DFT results

| Formula | Space group | Theory | Computed lowest direct bandgap [eV] |
|---|---|---|---|
| Cd2Zn2S3Se | P3m1 | mBJ | 2.626 |
| trigonal ordered Hg0.25Zn0.75S0.5Se0.5 | #156 | revPBE | 0.248 |